At the B2GP-PLYP-D3(BJ)//ωB97X-D3(BJ) level, the gas-phase dissociation mmp → CH3OCH2C(O)CH3 + CH3 (parent molecule: 1-methoxy-2-methyl-2-propoxyl radical) (remark: not checked against measurements) shows a D_0 of 0.08 eV. At the B2GP-PLYP-D3(BJ)//ωB97X-D3(BJ) level, the gas-phase dissociation ZnCl(iPr-amd) → ZnCl + iPr-amd (iPr-amd: N,N'-diisopropylacetamidinato) (remark: not checked against measurements) shows a D_0 of 3.95 eV. At the B2GP-PLYP-D3(BJ)//ωB97X-D3(BJ) level, the gas-phase dissociation InMe(NMe3) → InMe + NMe3 (remark: not checked against measurements) shows a D_0 of 0.52 eV. According to PBE0-D3(BJ)//ωB97X-D3(BJ), the gas-phase dissociation GaMe2(OH2) → GaMe(OH2) + CH3 (remark: not checked against measurements) has a D_0 of 1.54 eV.